First-principles data

1. aqueous conversion of [Cu(C4H4O4)(H2O)]⁻ (distorted T-shaped, singlet, ligand bound by 2 carboxyl O) to [Cu(C4H4O4)(H2O)2]⁻ (T-shaped, singlet, ligand bound by 1 carboxyl O), balanced by liquid water; ligand, in any protonation state: succinate: ωB97M-V/SMD//B3LYP-D4 with no outer waters (remark: not checked against measurements) standard Gibbs energy change at 25 °C 16.4 kJ/mol